crystal & symmetry & theory & result \\
\hline
MoSiC2 & P6_3mc & PET-OMAD-S (machine-learned potential) & elastic constant C44 64.06 GPa; polycrystalline Poisson's ratio ν (Hill average) 0.336 \\
ilmenite NaNbO3 & - & PET-OMat-S (machine-learned potential) & elastic constant C44 24.79 GPa; polycrystalline Poisson's ratio ν (Hill average) 0.289; polycrystalline longitudinal sound velocity 5.537 km s⁻¹; polycrystalline transverse sound velocity 3.016 km s⁻¹; Debye characteristic temperature from elastic data 420.4 K \\